Calculated properties

## amorphous indium gallium zinc oxide with an atomic ratio of In:Ga:Zn = 4:2:3, O atom (bonded to 3 In and 1 Ga; 2.76 Å from the defect) at an O vacancy with one H 3.5 Å away (charge -1; as H on metal; the missing O was bonded to 3 In and 1 Zn; the metals nearest to the vacant site are In at 1.9 Å, In at 2.2 Å, In at 2.2 Å, In at 2.4 Å and Zn at 2.9 Å)
r²SCAN results
remark: such values missed their lab check; a learned potential made the glass; it may ionize in a larger cell; metals trap two of the electrons, and in HSE06 such forms are almost never as stable as charge +1
quadrupole coupling C_Q of ¹⁷O: 2.05 MHz
field-gradient asymmetry η: 0.56

## cadmium telluride, In_Cd, charge +1, atom: Cd with 4 Te at 2.83 to 2.89 Å, 4.7 Å from the defect
r²SCAN results
Bader charge of Cd (ground state): 0.60 e
change in the Bader charge of Cd (from the perfect crystal): 0.00 e

## monoclinic hafnium dioxide (P21/c, monoclinic), C_O–V_O complex, O sites with 4 Hf ligands, mean bond length 2.20 Å, and 3 Hf ligands, mean bond length 2.08 Å, net spin moment 1 μB when the charge is +3 and 0 μB when it is +2, metastable geometry at charge +3
HISS results
remark: it has rearranged away from the named sites; one charge is never the lowest (negative U)
mass-weighted displacement ΔQ between the charge states (+3/+2): 3.38 amu^½ Å
largest displacement of an atom between the charge states (+3/+2): 0.16 Å

## aluminum nitride, Zr_Al–V_N complex, charge +1, spin 1/2, about Cs symmetry, nucleus: Al with 3 N at 1.86 to 1.90 Å, 2.91 Å from the atom with the most spin
PBEsol on HSE06 geometries results
quadrupole coupling eQVzz/h of ²⁷Al: 11.1 MHz
net spin on the atom (in its Voronoi cell): 0.138 electrons

## amorphous In-Ga-Zn oxide (In:Ga:Zn = 2:1:2), O atom (bonded to 2 In and 1 Ga; 2.62 Å from the defect) at interstitial H (charge -1; as H on metal; nearest metals In at 1.8 Å, In at 2.2 Å, Ga at 2.7 Å, Zn at 2.8 Å and Ga at 2.9 Å)
r²SCAN results
remark: not checked against measurements; a learned potential made the glass; usually not the lowest form at this charge; without the cell's charged background, about 0.2 eV higher per unit of positive charge; with the core hole its sign may differ
initial-state O 1s binding-energy shift (relative to its element's mean in the defect-free film): -0.13 eV
initial-state O 1s binding-energy shift (relative to the same atom without the defect): -0.11 eV

## antiferrodistortive strontium titanium oxide, Pd_Ti, charge -1, spin 1/2, about C1 symmetry, nucleus: O with 1 Ti at 1.88 Å, 1 Pd at 2.01 Å and 4 Sr at 2.67 to 2.86 Å, 2.01 Å from the atom with the most spin
r2SCAN on HSE06 geometries results
remark: some of the distortion may be the host's own
quadrupole coupling eQVzz/h of ¹⁷O: -4.93 MHz
net spin on the atom (in its Voronoi cell): 0.017 electrons

## Si2Cl6 adsorbed on fluorinated bixbyite In2O3(111), with 3.4 bridging F per nm², coverage 0.56 per nm², intact
r2SCAN+rVV10 results
remark: at best metastable, as a reacted form is lower in r2SCAN+rVV10; a bond of the surface opens
net Bader charge on the adsorbate: 0.14 e
vacuum level shift on adsorption: 0.34 eV

## sapphire (aluminium oxide), Zr_Al–H_i complex, charge state +1, total spin 1/2, approximate point group C1
PBEsol on HSE06 geometries results
remark: this charge is never the stable one
net spin on all the Al atoms: 0.02 electrons
net spin on all the H atoms: 0.49 electrons
net spin on all the O atoms: 0.37 electrons
net spin on all the Zr atoms: 0.12 electrons

## wet-chemical scission of the gallium silicate model compound Si(OH)3–OGa(OH)2(H2O) at its Si–O linkage by F⁻ in aqueous medium, extra explicit waters: 3, etchant: 1 M, mechanism: associative
r2SCAN-D4/SMD//B3LYP-D4 results
remark: this method missed its lab check; the change with temperature is unreliable; a lower path may exist; the metal has fewer neighbors than in many solids, so may react far more easily than its film; the metal may hold too few waters; forms with a further bridge, which can be much lower, were left out
log10 of the Eyring rate per bond in s⁻¹ (80 °C, 1 mol/L of etchant): 3.0

## 4H-SiC (P63mc), P on Si's site next to Ti on Si's site, in its lowest form at each charge
DD-r2SCAN results
remark: not checked against measurements
lowest principal value of the elastic dipole (positive if it expands the crystal) (charge 0): 1.4 eV
middle principal value of the elastic dipole (positive if it expands the crystal) (charge 0): 6.8 eV
highest principal value of the elastic dipole (positive if it expands the crystal) (charge 0): 12.1 eV

## amorphous Ga-Zn oxide (Ga:Zn = 2:1), O atom (bonded to 3 Ga; 3.34 Å from the defect) at interstitial H (charge -1; as H on metal; nearest metals Ga at 1.6 Å, Zn at 2.5 Å, Zn at 3.0 Å, Zn at 3.1 Å and Zn at 3.2 Å)
r²SCAN results
remark: not checked against measurements; a learned potential made the glass; usually not the lowest form at this charge; without the cell's charged background, about 0.2 eV higher per unit of positive charge; with the core hole its sign may differ
initial-state O 1s binding-energy shift (relative to its element's mean in the defect-free film): 0.80 eV
initial-state O 1s binding-energy shift (relative to the same atom without the defect): 0.23 eV

## Cl-covered Rh(111) at a coverage of 8.0 Cl atoms/nm², starting from the clean surface, reaction HCl(g) → Cl(surface) + 1/2 H2(g), periodic surface cell, 0.75 nm² in area
RPBE//r2SCAN+rVV10 results
remark: r2SCAN+rVV10 missed its lab check; r2SCAN+rVV10's magnetism here may be an artefact
mean reaction energy (from zero up to this coverage): -0.30 eV

## gaseous ZrCpMe2, name: (cyclopentadienyl)dimethylzirconium
G0W0@ωB97X-D3(BJ)//ωB97X-D3(BJ) results
remark: not checked against measurements
binding energy of occupied level 1 (counted from the highest, with levels of like energy grouped): 6.2 eV
binding energy of occupied level 2 (counted from the highest, with levels of like energy grouped): 8.6 eV
binding energy of occupied level 3 (counted from the highest, with levels of like energy grouped): 9.3 eV
binding energy of occupied level 4 (counted from the highest, with levels of like energy grouped): 9.5 eV
binding energy of occupied level 5 (counted from the highest, with levels of like energy grouped): 13.1 eV
binding energy of occupied level 6 (counted from the highest, with levels of like energy grouped): 13.4 eV

## ordered Ga0.125Al0.875N (Cm, monoclinic), Sr_Al, ordered compound, not a random alloy, Wyckoff site 2a, 4 × N at d_avg = 1.90 Å
HSE results
remark: a charge may not be stable; a lower state may be missing; the host's gap may be too narrow; not checked against measurements
transition level above valence band (+2/+1): 0.06 eV
transition level below conduction band (+2/+1): 5.17 eV

## SiH2Cl adsorbed on Co/Si-terminated CoSi(100) precovered with 3.2 Me-amd per nm², 1.56 nm² cell, Me-amd: N,N'-dimethylacetamidinate
optB88-vdW//rev-vdW-DF2 results
remark: the same calculation in rev-vdW-DF2 missed its lab check on clean surfaces; the layer has a lower arrangement that the search missed; the clean surface's cell may differ in width
change in adsorption energy from the clean surface (positive if weaker): 0.50 eV

## gas-phase abstraction Ru(CH2CHCH2)2(cod) + H → Ru(cyclo[CH2CH2CHCHCH2CHCHCH])(CH2CHCH2)2 + H2, cod: 1,5-cyclooctadiene
PBE0-D3(BJ)//ωB97X-D3(BJ) results
remark: the same calculation in ωB97M-V missed its lab check on transition metals' reaction enthalpies
reaction enthalpy at 298 K: -24.5 kJ/mol

## α-cristobalite SiO2(101) with a single-silanol surface concentration of 4.9 × 10¹⁴ cm⁻², reaction O-AlMeCl* + H → O-AlCl(CH2)* + H2 (hydrogen abstraction by a radical; following O-H* + AlMe2Cl → O-AlMeCl* + CH4; the grafted Al is bonded to one O and one OH of the surface), simulation box cross-sectional area: 1.63 nm2
transition-state theory on HSE06-D3(BJ)//r2SCAN+rVV10 results
remark: not checked against measurements
log10 of the rate of crossing the barrier in s⁻¹ (from the gas at 1 Torr, per free site, 100 °C): 1.6
log10 of the rate of crossing the barrier in s⁻¹ (from the gas at 1 Torr, per free site, 200 °C): 2.1
log10 of the rate of crossing the barrier in s⁻¹ (from the gas at 1 Torr, per free site, 300 °C): 2.5
log10 of the rate of crossing the barrier in s⁻¹ (from the gas at 1 Torr, per free site, 400 °C): 2.7

## solid C6H17BClN (SMILES CC[N+]([BH2-]Cl)(CC)CC), molecules packed in space group P21, Z(primitive) = 2
r2SCAN-D4//rev-vdW-DF2 results
remark: the same calculation in rev-vdW-DF2 missed its lab check on differences between like compounds
static sublimation energy (no vibrations): 93.2 kJ/mol
sublimation enthalpy at 298 K: 88.2 kJ/mol
D4 dispersion part of the static sublimation energy: 44.1 kJ/mol

## binding of neutral C2H5NO2 to [Sn(C2H4NO2)(OH)3(H2O)] in water yielding [Sn(C2H4NO2)2(OH)2] and 2 H2O, ligand, in any protonation state: glycinate
PBE0-D3(BJ)/SMD//B3LYP-D4 with no outer waters results
remark: not checked against measurements, and ωB97M-V/SMD's mean absolute error on binding constants is 9.3 log units
log10 of the equilibrium constant at 25 °C: 7.3

## MoC (P-6m2), Ge migration by the vacancy mechanism, on Mo's site, paired with a vacancy of Mo
r²SCAN results
remark: this method missed its lab check
activation energy of diffusion at a fixed vacancy concentration: 1.98 eV

## trigonal LN, Br_O, under the most favourable growth conditions for the dopant, Δμ_Br = -1.47 eV and Δμ_O = -3.56 eV relative to the elemental phases
r2SCAN with HSE06 band edges results
remark: an unsure finite-size correction; not checked against measurements
formation energy with Fermi level at valence band top (charge +7): -9.90 eV
formation energy with Fermi level at valence band top (charge +6): -8.71 eV
formation energy with Fermi level at valence band top (charge +5): -7.72 eV

## bare Ru(0001) surface, band of the torsion of CH3 bonded to Si (mixed with the torsion of CH3 bonded to N; one mode per cell) at the reacting site after the step SiMe3* → SiMe2* + Me* (earlier: SiMe3(NMe2) dissociates at its bond to NMe2), computational cell 1.0 nm² in area
r2SCAN+rVV10 results
remark: not checked against measurements; the product may have lower forms
infrared intensity (per cell, field normal to the surface): 0.2 km/mol

## dissociation of adsorbed Al(N(CH3)2)(cyclopentadienyl) into adsorbed Al(N(CH3)2) and adsorbed cyclopentadienyl on the Al-terminated (100) surface of NiAl
rev-vdW-DF2 results
remark: the saddle is mainly another motion than the bond's breaking
Al-C distance in the transition state (breaking bond): 2.86 Å
magnitude of the transition state's imaginary frequency (rigid slab): 160 cm-1
zero-point correction to the forward barrier: -0.02 eV

## buckled-dimer Si0.5Ge0.5(100)p(2×2) surface without adsorbates, surface Si atom (bonded to 3 Ge, and to Br of the adsorbate; 0.5 Å below the adsorbate-free surface's top heavy atom) beside reacted HBr (split into Br (on Si) and H (on Ge)), coverage = 0.82/nm2
r2SCAN on r2SCAN+rVV10 geometries results
remark: one random arrangement of the alloy; other products may be lower
Bader charge of Si (ground state): 0.83 e
Bader charge of Si (with the core hole, counting its charge): -0.09 e